Simulation summary

[PBEsol, with HSE06's band energies] r-boron nitride, carriers: holes (remark: not converged): μh (best axis, full matrix elements) = 210 cm²/Vs, hole mobility perpendicular to the c axis in a tetragonal, trigonal or hexagonal crystal = 210 cm²/Vs, weighted hole mobility μ(m*_DOS/me)^(3/2) = 2200 cm²/Vs, hole transport lifetime τtr = 74 fs
[PBEsol, with HSE06's band energies] Cu3TaTe4 (P-43m), carriers: holes: μh (best axis, full matrix elements) = 550 cm²/Vs, weighted hole mobility μ(m*_DOS/me)^(3/2) = 320 cm²/Vs, hole transport lifetime τtr = 140 fs, magnitude of the Seebeck coefficient at a hole concentration of 10¹⁸ cm⁻³ in that model = 420 uV/K, ρ_acoustic/ρ_total for holes, to the nearest 5% = 10 %, hole density-of-states effective mass (HSE06 bands) = 0.70 m_0
[PBEsol, with HSE06's band energies] cubic zirconium oxysulfide, carriers: holes: μh (best axis, full matrix elements) = 45 cm²/Vs, weighted hole mobility μ(m*_DOS/me)^(3/2) = 83 cm²/Vs, hole transport lifetime τtr = 29 fs, magnitude of the Seebeck coefficient at a hole concentration of 10¹⁸ cm⁻³ in that model = 500 uV/K, ρ_acoustic/ρ_total for holes, to the nearest 5% = 10 %, hole density-of-states effective mass (HSE06 bands) = 1.50 m_0
[PBEsol, with HSE06's band energies] CaAl2Si2-type BaMg2As2, carriers: holes: μh (best axis, full matrix elements) = 81 cm²/Vs, hole mobility perpendicular to the c axis in a tetragonal, trigonal or hexagonal crystal = 81 cm²/Vs, hole mobility parallel to the c axis of a uniaxial crystal = 50 cm²/Vs, weighted hole mobility μ(m*_DOS/me)^(3/2) = 33 cm²/Vs, hole transport lifetime τtr = 23 fs, magnitude of the Seebeck coefficient at a hole concentration of 10¹⁸ cm⁻³ in that model = 430 uV/K
[PBEsol, with HSE06's band energies] cubic aluminium phosphide, carriers: holes: μh (best axis, full matrix elements) = 100 cm²/Vs, weighted hole mobility μ(m*_DOS/me)^(3/2) = 210 cm²/Vs, hole transport lifetime τtr = 41 fs, magnitude of the Seebeck coefficient at a hole concentration of 10¹⁸ cm⁻³ in that model = 510 uV/K, ρ_acoustic/ρ_total for holes, to the nearest 5% = 35 %, hole density-of-states effective mass (HSE06 bands) = 1.57 m_0
[PBEsol, with HSE06's band energies] orthorhombic RbAuS (Cmcm), carriers: holes: μh (best axis, full matrix elements) = 11 cm²/Vs, weighted hole mobility μ(m*_DOS/me)^(3/2) = 10 cm²/Vs, hole transport lifetime τtr = 4 fs, magnitude of the Seebeck coefficient at a hole concentration of 10¹⁸ cm⁻³ in that model = 530 uV/K, ρ_acoustic/ρ_total for holes, to the nearest 5% = 0.00 %, hole density-of-states effective mass (HSE06 bands) = 1.34 m_0
[PBEsol, with HSE06's band energies] tetragonal HgBeTe2 (I-42d), carriers: holes: μh (best axis, full matrix elements) = 130 cm²/Vs, hole mobility perpendicular to the c axis in a tetragonal, trigonal or hexagonal crystal = 130 cm²/Vs, hole mobility parallel to the c axis of a uniaxial crystal = 130 cm²/Vs, weighted hole mobility μ(m*_DOS/me)^(3/2) = 59 cm²/Vs, hole transport lifetime τtr = 35 fs, magnitude of the Seebeck coefficient at a hole concentration of 10¹⁸ cm⁻³ in that model = 430 uV/K